Computed values

We ran RPBE//r2SCAN+rVV10 on the reaction N-H* + Hf(NEtMe)4 → N-Hf(NEtMe)3* + HNEtMe (first ligand exchange) on TiN(111) capped by a complete NH layer occupying the next N layer's sites (0.93 nm² cell) (remark: r2SCAN+rVV10 missed its lab check on barriers; crowded by its periodic images) and found that its activation barrier (from the adsorbed state) is 2.12 eV, its transition-state energy (relative to the separated reactants) is 2.89 eV and its reverse barrier (from the adsorbed products) is -0.32 eV.
When the dissociation of adsorbed HCHO into adsorbed HCO and H on CO-precovered Ir(111) (7.8 CO per nm²) (1.03 nm² cell) is calculated with RPBE//rev-vdW-DF2 (remark: not checked against measurements; the layer rearranges into a higher form than its reference, and a lower one may exist), the reaction energy (each species adsorbed separately) is -0.52 eV.
We ran rev-vdW-DF2 on Al(N(CH3)2)3 adsorbed on Al/Ni-terminated NiAl(110) precovered with 3.0 (Cp) per nm² (1.64 nm² cell) and found that its longest Al-N bond length within the adsorbate is 1.81 Å and its C-N bond length within the adsorbate is 1.45 Å.
When the reaction Br* + H* → HBr(g) (recombinative desorption) at an adatom and the nearest rest atom (Ge-Br and Ge-H) on otherwise clean Si(111)-2×2 with adatoms (1.54 nm² cell) is calculated with RPBE//r2SCAN+rVV10 (remark: r2SCAN+rVV10 missed its lab check on barriers; no saddle was found), the activation barrier is 1.37 eV.
We ran HSE06-D3(BJ)//r2SCAN+rVV10 on the reaction Al(OH)2* + F* → Al vacancy + AlF(OH)2(g) at a top Al atom (originally bonded to 6 F) on 6-fold site of α-AlF<sub>3</sub>(01-12) (1.92 nm² cell) (remark: not checked against measurements) and found that its desorption energy of the etch product is 6.03 eV.
When the hydrogen-hydrogen pair (H<sub>i</sub>–H<sub>i</sub>) in theta-alumina (charge -1, spin 1/2, about C1 symmetry, nucleus: O with 4 Al at 1.83 to 2.01 Å, 2.24 Å from the atom with the most spin) is calculated with r2SCAN on HSE06 geometries (remark: this charge is never the stable one), the quadrupole coupling eQVzz/h of ¹⁷O is -0.96 MHz and the net spin on the atom (in its Voronoi cell) is 0.030 electrons.
We ran r2SCAN meta-GGA on an additional F atom in a-TaN (mean over cells, most stable site half filled in equilibrium with ideal F2 gas) (remark: not checked against measurements; a most stable site has a host atom moved to another place, and a lower one may have been missed; a learned potential made the glass) and found that its log10 of the gas pressure in bar (25 °C) is -132.9, its log10 of the gas pressure in bar (100 °C) is -104.5 and its log10 of the gas pressure in bar (400 °C) is -54.3.
We ran r2SCAN+rVV10 on rev-vdW-DF2 geometries on an ordered monolayer of the alkyne C14H26 (C-H* + R-C≡CH → C-CH=CHR*, R = dodecyl) on diamond(111), with one H on each top C atom (3.65 molecules per nm², 1 per cell) (remark: not checked against measurements) and found that its reaction energy per molecule (from the uncoated surface and the gas, negative if favourable) is -2.19 eV.
When the arsenic-beryllium pair (AsN–BeGa) in gallium nitride (charge 0, Cs symmetry, local vibrational mode: the 2nd highest of 2, in a phonon gap) is calculated with r2SCAN meta-GGA, the share of the mode's kinetic energy (on the defect's Be) is 0.28, the share of the mode's kinetic energy (on an N 1.73 Å from the defect's Be, the highest in share of 3 such) is 0.27, the share of the mode's kinetic energy (on an N 1.73 Å from the defect's Be, the 2nd highest in share of 3 such) is 0.14, the share of the mode's kinetic energy (on an N 1.73 Å from the defect's Be, the 3rd highest in share of 3 such) is 0.06 and the angle of the motion from the c axis (for the defect's Be) is 25 degrees.
We ran r2SCAN-D4//ωB97X-D3(BJ) on the gas-phase dissociative electron attachment e⁻ + AsMe2(NHtBu) → AsMe2 + NHtBu⁻ (remark: not checked against measurements) and found that its thermochemical threshold energy at 0 K is 1.84 eV.
We ran G0W0@ωB97X-D3(BJ)//ωB97X-D3(BJ) on gaseous AlMe(dmae) (name: (2-dimethylaminoethoxo)(methyl)aluminium) (remark: not checked against measurements) and found that its binding energy of occupied level 13 (counted from the highest, with levels of like energy grouped) is 14.6 eV, its binding energy of occupied level 14 (counted from the highest, with levels of like energy grouped) is 14.7 eV, its binding energy of occupied level 15 (counted from the highest, with levels of like energy grouped) is 15.0 eV, its binding energy of occupied level 16 (counted from the highest, with levels of like energy grouped) is 15.7 eV, its binding energy of occupied level 17 (counted from the highest, with levels of like energy grouped) is 16.7 eV and its binding energy of occupied level 18 (counted from the highest, with levels of like energy grouped) is 17.4 eV.
We ran DFT (PBEsol) on the band of the antisymmetric N-H stretch of NH2 bonded to Hf (2 modes per cell) at the reacting site after the step N-H* + N-Hf(NH2)3* → (N)2Hf(NH2)2* + NH3 (earlier: HfCl4 binds at N-H and loses Cl as HCl, then NH3 replaces the grafted group's Cl with NH2, releasing HCl (three times)) on AlN(10-10) with 1 ML NH<sub>2</sub> atop surface Al and 1 ML H atop surface N (one per site) (0.9 nm² cell) (remark: the product may have lower forms) and found that its mean length of the stretching bonds is 1.024 Å.
We ran r2SCAN ΔSCF on r2SCAN+rVV10 geometries on an O atom (bonded to Mo, and to Hf of the surface) of intact adsorbed MoO2Cl2 on (-111) face of monoclinic-phase HfO<sub>2</sub> hydroxylated to 2.3 terminal and 2.3 bridging OH nm⁻² with 2.3 coadsorbed H<sub>2</sub>O nm⁻² (coverage 0.76 per nm²) (remark: its lab check passed, but had no case like this; a bond of the surface opens) and found that its core-level O 1s binding energy (from the vacuum level of the adsorbate-free surface, calibrated to one measured line) is 535.73 eV, its core-level O 1s binding-energy shift (relative to the substrate's own line) is 0.99 eV, its initial-state part of the O 1s shift (relative to the substrate's own line) is 1.37 eV and its final-state (screening) part of the O 1s shift (relative to the substrate's own line) is -0.38 eV.
We ran CCSD(T)//ωB97X-D3(BJ) on the gas-phase ion-pair formation e⁻ + BMe2(CH2SiMe3) → BMe2⁺ + CH2SiMe3⁻ + e⁻ (remark: not checked against measurements) and found that its thermochemical threshold energy at 0 K is 9.66 eV.
When the transition state for conversion of MoO(OH)Cl<sub>3</sub> and H<sub>2</sub>O into MoO(OH)<sub>2</sub>Cl<sub>2</sub> and HCl by homogeneous vapor-phase protonolysis (singlet path) is calculated with ωB97X-D3(BJ), the H-Cl distance (forming bond) is 1.47 Å and the H-Cl Mayer bond order (forming bond) is 0.62.
When an O atom (bonded to 4 Zn; 3.00 Å from the defect) at interstitial H (charge +1; as a hydroxyl; nearest metals Zn at 2.2 Å, Zn at 2.3 Å, Zn at 2.5 Å, Zn at 2.7 Å and Zn at 2.7 Å) in amorphous indium-zinc oxide (1:3 In:Zn) is calculated with r2SCAN meta-GGA (remark: such values missed their lab check; a learned potential made the glass), the quadrupole coupling C_Q of ¹⁷O is -1.21 MHz and the field-gradient asymmetry η is 0.64.